Simulation summary

When NaK3Cs2H4Cl2 in #5 is calculated with PET-MAD-S 1.6+D3(BJ) (machine-learned potential), the minimum optical phonon frequency ω_min at the Γ point (imaginary modes negative) is 43.82 cm⁻¹.
We ran DFT (PBEsol) on ZnCuYMg in #216 and found that its minimum optical phonon frequency ω_min at the Γ point (imaginary modes negative) is 100.7 cm⁻¹.